Relaxed structures from a DFT study of these cases:
- a layer of atomic F on the ferromagnetic Ni(111) surface; 10.5 F atoms/nm²
- subsurface interstitial F under the ferromagnetic Ni(111) surface

They can include metastable forms, forms that only their symmetry keeps from distorting, and reference structures, such as a clean host or a free molecule. Many lattices were held, and may come from another functional. Learned potentials proposed many of the starting structures, and made any amorphous part.

A slab (5 F and 54 Ni atoms, net moment 35.3 μB), relaxed in rev-vdW-DF2 with the first 18 atoms held:
59
Lattice="7.4071 0 0 -3.7035 6.4147 0 0 0 23.6" pbc="T T F"
Ni 0 1.425 5.5
Ni 2.469 1.425 5.5
Ni 4.938 1.425 5.5
Ni -1.234 3.564 5.5
Ni 1.234 3.564 5.5
Ni 3.703 3.564 5.5
Ni -2.469 5.702 5.5
Ni 0 5.702 5.5
Ni 2.469 5.702 5.5
Ni 1.234 0.713 7.516
Ni 3.704 0.713 7.516
Ni 6.172 0.713 7.516
Ni 0 2.851 7.516
Ni 2.469 2.851 7.516
Ni 4.938 2.851 7.516
Ni -1.234 4.989 7.516
Ni 1.234 4.989 7.516
Ni 3.704 4.989 7.516
Ni 2.469 0 9.538
Ni 4.938 0 9.532
Ni -1.235 2.138 9.529
Ni 1.235 2.14 9.53
Ni 3.702 2.139 9.534
Ni 0.001 4.276 9.537
Ni 2.469 4.276 9.533
Ni 4.937 4.276 9.538
Ni -3.702 6.414 9.528
Ni 0.004 1.426 11.538
Ni 4.932 1.431 11.55
Ni 2.473 5.697 11.545
Ni 2.468 1.431 11.559
Ni -1.235 3.56 11.554
Ni 1.24 3.562 11.559
Ni 3.7 3.563 11.563
Ni -2.47 5.7 11.558
Ni 0.003 5.705 11.556
Ni 6.171 0.713 13.521
Ni 1.241 0.714 13.569
Ni 3.703 0.728 13.59
Ni 0.022 2.843 13.565
Ni 2.465 2.863 13.628
Ni 4.93 2.852 13.594
Ni -1.243 4.994 13.566
Ni 1.25 4.978 13.566
Ni 3.705 4.988 13.604
Ni 4.931 0.015 15.515
Ni 7.398 0.006 15.538
Ni 6.15 2.132 15.513
Ni 0.011 4.252 15.52
Ni 3.761 2.107 15.621
Ni 1.218 2.167 15.625
Ni -2.426 4.312 15.599
Ni -1.238 6.365 15.574
Ni 2.409 4.301 15.677
F 2.497 1.318 16.992
F -0.181 1.446 16.986
F 3.788 3.597 17.002
F -1.042 4.81 17.055
F 1.885 5.584 17.095

A slab (5 F and 54 Ni atoms, net moment 35.2 μB), relaxed in rev-vdW-DF2 with the first 18 atoms held:
59
Lattice="7.4071 0 0 -3.7035 6.4147 0 0 0 23.6" pbc="T T F"
Ni 0 1.425 5.5
Ni 2.469 1.425 5.5
Ni 4.938 1.425 5.5
Ni -1.234 3.564 5.5
Ni 1.234 3.564 5.5
Ni 3.703 3.564 5.5
Ni -2.469 5.702 5.5
Ni 0 5.702 5.5
Ni 2.469 5.702 5.5
Ni 1.234 0.713 7.516
Ni 3.704 0.713 7.516
Ni 6.172 0.713 7.516
Ni 0 2.851 7.516
Ni 2.469 2.851 7.516
Ni 4.938 2.851 7.516
Ni -1.234 4.989 7.516
Ni 1.234 4.989 7.516
Ni 3.704 4.989 7.516
Ni 0 0 9.533
Ni 2.468 0 9.532
Ni 4.939 0.001 9.526
Ni -1.235 2.139 9.532
Ni 1.234 2.139 9.534
Ni 3.703 2.139 9.531
Ni 0.002 4.277 9.545
Ni 2.47 4.276 9.532
Ni 4.936 4.276 9.534
Ni 4.932 1.425 11.546
Ni 2.463 5.699 11.545
Ni 0.005 1.431 11.553
Ni 2.469 1.429 11.554
Ni -1.229 3.56 11.552
Ni 1.236 3.56 11.567
Ni 3.698 3.556 11.556
Ni -2.466 5.707 11.551
Ni 0.002 5.704 11.55
Ni 6.167 0.72 13.535
Ni 3.699 4.982 13.537
Ni 1.242 0.719 13.594
Ni 3.701 0.728 13.58
Ni 2.478 2.839 13.622
Ni 4.919 2.836 13.56
Ni 0.002 2.857 13.616
Ni -1.243 4.981 13.557
Ni 1.241 4.991 13.598
Ni 0.019 0.014 15.522
Ni 4.906 0.039 15.527
Ni -1.241 2.168 15.53
Ni 4.943 4.255 15.498
Ni 2.445 0.008 15.553
Ni 1.202 2.137 15.623
Ni 2.445 4.231 15.571
Ni -0.031 4.275 15.587
F 2.571 5.76 16.935
F 5.041 1.471 17.026
F 3.821 3.641 16.98
Ni 3.178 1.778 17.148
F -0.541 5.469 17.118
F 1.376 2.042 17.558

A slab (5 F and 54 Ni atoms, net moment 35.2 μB), relaxed in rev-vdW-DF2 with the first 18 atoms held:
59
Lattice="7.4071 0 0 -3.7035 6.4147 0 0 0 23.6" pbc="T T F"
Ni 0 1.425 5.5
Ni 2.469 1.425 5.5
Ni 4.938 1.425 5.5
Ni -1.234 3.564 5.5
Ni 1.234 3.564 5.5
Ni 3.703 3.564 5.5
Ni -2.469 5.702 5.5
Ni 0 5.702 5.5
Ni 2.469 5.702 5.5
Ni 1.234 0.713 7.516
Ni 3.704 0.713 7.516
Ni 6.172 0.713 7.516
Ni 0 2.851 7.516
Ni 2.469 2.851 7.516
Ni 4.938 2.851 7.516
Ni -1.234 4.989 7.516
Ni 1.234 4.989 7.516
Ni 3.704 4.989 7.516
Ni 2.47 0 9.531
Ni 4.937 -0.001 9.532
Ni 1.235 2.139 9.531
Ni 3.704 2.139 9.533
Ni 6.171 2.136 9.545
Ni -2.468 4.277 9.532
Ni 0.001 4.278 9.534
Ni 2.469 4.276 9.533
Ni -3.703 6.414 9.526
Ni 0 1.422 11.55
Ni -2.467 5.706 11.546
Ni 2.469 5.708 11.544
Ni 2.472 1.423 11.554
Ni 4.934 1.426 11.567
Ni -1.241 3.561 11.552
Ni 1.237 3.558 11.551
Ni 3.705 3.556 11.552
Ni -0.004 5.71 11.556
Ni 1.23 4.996 13.538
Ni 3.711 4.988 13.534
Ni 1.248 0.706 13.579
Ni 3.688 0.711 13.622
Ni 6.17 0.706 13.597
Ni 2.47 2.841 13.594
Ni 4.941 2.845 13.616
Ni -0.004 2.862 13.557
Ni -1.24 5.013 13.561
Ni 0.048 0.005 15.525
Ni 1.251 2.153 15.549
Ni -2.444 4.265 15.532
Ni -0.024 4.282 15.498
Ni 2.468 4.251 15.522
Ni 4.91 0.044 15.572
Ni -1.222 2.165 15.586
Ni 3.716 2.166 15.625
F 2.46 5.585 16.935
F -2.49 5.591 17.027
F -0.001 5.563 16.976
F 0.069 2.016 17.117
Ni 2.411 0.636 17.155
F 3.542 2.066 17.559
